First-principles data

formula  case  functional  remark  reaction energy (from the separated reactants to the separated products) [eV]
clean (111) facet of Pt  reaction [C4H9O3P]H* + HfCl4 → [C4H9O3P]HfCl3* + HCl at a full inhibitor layer of butylphosphonic acid (bound by BuPO3H2 → PC4H10O3* + ½ H2; 4.8 per nm²), 1.67 nm² surface unit cell  rev-vdW-DF2//r²SCAN+rVV10  not checked against measurements  0.07